Computed values

DFT (PBEsol) run on monoclinic Au6La5Sr (C2/m, #12), Ga substitutional on Au (GaAu) (next to 6 Au, 6 La and 2 Sr), 1 in every 18 substituted (remark: doubtful) finished: substitution energy = 0.39 eV
vdW-DF-C09 run on monoclinic BiO7SbSi2 (C2, #5) (remark: doubtful: it relaxed to a cell whose proportions differ from the given one's by over 8%) finished: electron effective mass = 0.57 electron masses
DFT (PBEsol) run on Ba2PtZn3Ga4 (P-4m2), Ag substituting for Pt, 1 in 4 finished: density of states within about 0.4 eV of the Fermi level = 0.510 states/eV per atom
DFT-LDA run on trigonal CGe2Si5 (P3m1, #156), Ga substitutional on Si (GaSi) (site 3 of 5), dopant: Ga, 20% finished: density of states within about 0.4 eV of the Fermi level = 0.164 states/eV per atom
r²SCAN+D3(BJ) run on monoclinic Br2ClY (C2/m, #12) finished: volume = 33.8 Å³ per atom
HSE06 hybrid DFT run on Sr2P (Fd-3m), (001) surface, 9.3 Å film finished: calculated band gap = 0.00 eV
DFT (PBEsol) run on monoclinic Ni7Pt5 (C2/m, #12), Pd substitutional on Ni (PdNi) (site 2 of 3), 1 in every 21 substituted finished: lattice constant a = 7.373 Å, lattice constant b = 7.480 Å, lattice constant c = 5.809 Å, mean distance from the doped site to its 12 nearest neighbours = 2.637 Å, change in volume per atom = 0.895 %
r2SCAN meta-GGA run on cubic MgPSr3 (Pm-3m, #221), Sb substitutional on P (SbP), 1 in every 8 substituted finished: substitution energy = 1.07 eV
r²SCAN+rVV10 run on cubic CoGaNiSc (F-43m, #216), neutral Sc antisite on the Ga site (ScGa), periodic cell with 32 atoms finished: density of states within about 0.4 eV of the Fermi level = 0.329 states/eV per atom, spin polarisation near the Fermi level = 54.90 %, net spin moment of the cell = 8.059 μB, largest spin moment on one atom = 1.202 μB
r2SCAN meta-GGA run on tetragonal Ag9Cu (110) (P4/mmm, #123), 6.1 Å thick layer finished: density of states within about 0.2 eV of the Fermi level = 0.266 states/eV per atom
r2SCAN meta-GGA run on ZrW2MoN2 (P4mm), (110) surface, 4.3 Å film finished: mean distance to the nearest neighbour = 2.089 Å, distance between the film's outermost nuclei = 2.509 Å, shortest distance between two atoms = 2.034 Å
DFT (PBEsol) run on orthorhombic BaPtZn3 (010) (Cmc2_1, #36), 6.0 Å thick layer finished: surface energy = 0.64 J/m²
PET-OMat-S (machine-learned potential) run on tetragonal AgC2Na (P4/mmm, #123), neutral Ag self-interstitial (Ag(i)), 32-atom cell, μi = μi(pure element) finished: formation energy = 0.88 eV
EV93 run on KNaTeBr6 (P312), (11-20) surface, 11.0 Å film finished: electron affinity = 4.81 eV
HSE06 hybrid DFT run on Rb2PdCl3I (Amm2) finished: calculated band gap = 2.42 eV
r2SCAN meta-GGA run on rhombohedral N3WY (R3c, #161), Se substitutional on N (SeN), 1 in every 24 substituted finished: calculated widest gap near the Fermi level = 1.375 eV, calculated gap between filled and empty levels = 0.323 eV
DFT-LDA run on ZrF4 (Ccce), sheet, 3 layers finished: calculated band gap = 5.58 eV
HISS run on orthorhombic S4SnTe (Pmn2_1, #31), sheet, 4 monolayers (remark: doubtful) finished: electron effective mass = 0.41 electron masses
SG4 run on monoclinic Sr5Zn2 (100) (C2/c, #15), 9.1 Å thick layer finished: calculated band gap = 0.00 eV
PET-OMat-S (machine-learned potential) run on tetragonal CdSn2Te3 (I4/mmm, #139), neutral Cd-site vacancy (VCd), 30-atom cell, μi = μi(pure element) finished: formation energy = 0.54 eV
PET-MAD-S 1.6+D3(BJ) (machine-learned potential) run on rhombohedral Cd3S2Te3Zn2 (R3m, #160) (remark: without LO-TO splitting) finished: highest zone-center phonon = 314 cm⁻¹
r2SCAN meta-GGA run on rhombohedral Bi6In8Mg (R-3, #148), neutral In-site vacancy (VIn) (11-fold site), periodic cell with 30 atoms finished: density of states within about 0.4 eV of the Fermi level = 0.355 states/eV per atom
HSE06 hybrid DFT run on FrVTe2 (C2/c), (001) surface, 11.3 Å film (remark: doubtful) finished: ionization energy = 4.90 eV
r²SCAN+rVV10 run on hexagonal BaCaGe2Ni4 (P-6m2, #187), Mn substitutional on Ni (MnNi) (6-fold site), 1 in every 16 substituted (remark: doubtful: it includes the strain energy of another functional's geometry) finished: substitution energy = 0.30 eV
vdW-DF-cx run on rhombohedral KP3Zn4 (R-3m, #166), Cu substitutional on Zn (CuZn) (4-fold site), 1 in every 16 substituted (remark: doubtful: it includes the strain energy of another functional's geometry) finished: substitution energy = 0.34 eV
PET-OMat-S (machine-learned potential) run on hexagonal Mg3PtSi2Y3 (P-62m, #189) finished: bulk modulus = 77 GPa
AM05 run on Pd2Si (Fm-3m), Bi substituting for Si, 1 in 8 finished: density of states within about 0.4 eV of the Fermi level = 0.512 states/eV per atom
HSE06 hybrid DFT run on BaCuAs (P213), neutral Ba interstitial, 24-atom cell, from the pure elements (remark: doubtful: it includes the strain energy of another functional's geometry) finished: formation energy = 4.34 eV
r²SCAN+D3(BJ)-ATM run on monoclinic Cl4F2Rb2V (C2/m, #12) finished: calculated widest gap near the Fermi level = 1.108 eV, calculated gap between filled and empty levels = 1.108 eV
DFT-LDA run on triclinic CdS6Se2Zn7 (P1, #1), P substitutional on Se (PSe) (next to 4 Zn), 1 in every 4 substituted finished: calculated widest gap near the Fermi level = 1.165 eV, calculated gap between filled and empty levels = 0.000 eV
r2SCAN meta-GGA run on monoclinic Ge6Sc3Si6Y (Cm, #8) finished: transverse speed of sound in a polycrystal = 3.675 km/s, elastic Debye temperature = 460.0 K
DFT (PBEsol) run on In5P2As3 (C2) finished: shear modulus (Hill average) = 28.26 GPa, Young's modulus (Hill average) = 73.17 GPa, Poisson's ratio (Hill average) = 0.294, Vickers hardness (empirical estimate) = 4.268 GPa, longitudinal speed of sound in a polycrystal = 4.284 km/s, transverse speed of sound in a polycrystal = 2.312 km/s